First-principles data

According to PBEsol, AuSn4InSb4 in P2 (at 1.5 GPa) has a unit-cell parameter a of 6.548 Å, a lattice parameter b of 6.472 Å, a c-axis lattice parameter of 6.580 Å, a density ρ of 8.193 g/cm³, a mean nearest-neighbour distance of 2.904 Å and a shortest center-to-vertex distance in the Au coordination polyhedron of 2.864 Å.